Calculated properties

[r2SCAN+rVV10//rev-vdW-DF2] reaction MoCp(CO)2(NO)(g) + 5 H2O2(g) → Mo(s) + 6 CO2(g) + CO(g) + 15/2 H2(g) + 1/2 N2(g) (remark: this method missed its lab check, putting depositions too far uphill): ZPE-uncorrected reaction energy (electronic energies only) = -13.58 eV, reaction Gibbs energy at 200 °C with all gaseous species at partial pressures of 1 bar = -20.17 eV, reaction Gibbs energy at 300 °C with all gaseous species at partial pressures of 1 bar = -21.23 eV, reaction Gibbs energy at 400 °C with all gaseous species at partial pressures of 1 bar = -22.30 eV